DFT results

With r²SCAN, we obtain for CoIr2 (space group No. 194) a ΔE_f of 0.03 eV/atom.